1. PbCdS2 [Fd-3m, cubic]: r2SCAN+rVV10 calculated direct band gap 1.79 eV
2. LiCaLaWO6 [P21]: HSE06 calculated direct band gap 4.96 eV
3. CuBr [Pnma]: HSE06+D3 calculated direct band gap 2.37 eV, calculated band gap with SOC 2.32 eV, crystal density 5.64 g/cm^3, energy above the convex hull of competing phases 23 meV per atom [measured: CuBr (F-43m): density = 5.05 g/cm³; CuBr (zinc blende, F-43m): band gap = 2.91 eV (300 K); CuBr (γ, F-43m): band gap = 3.08 eV (0 K, direct)]
4. RbTa(PO4)2 [P-3]: HSE06 calculated direct band gap 5.42 eV
5. Ca3CdTe4O16 [P2, monoclinic]: r2SCAN calculated direct band gap 2.74 eV
6. Hg3Ge23 [Pm-3n]: r2SCAN calculated direct band gap 1.34 eV, calculated band gap with SOC 0.90 eV
7. SrBe2N2 [I4/mcm]: HSE06 calculated direct band gap 3.19 eV, calculated band gap with SOC 3.07 eV, crystal density 3.77 g/cm^3, energy above the convex hull of competing phases -121 meV per atom
8. MoB2S4 [P3m1]: HSE06 calculated direct band gap 2.46 eV, calculated band gap with SOC 1.89 eV
9. Mg2SnSiN4 [Pc]: HSE06 calculated direct band gap 3.85 eV, calculated band gap with SOC 3.66 eV
10. CrVO4-type indium orthophosphate: HSE06 calculated direct band gap 4.75 eV
11. Cs2CuV2O8 [P21, monoclinic]: r2SCAN+U calculated direct band gap 1.53 eV
12. LuScO3 [P63cm]: r2SCAN0 calculated direct band gap 5.80 eV, crystal density 6.94 g/cm^3, energy above the convex hull of competing phases 46 meV per atom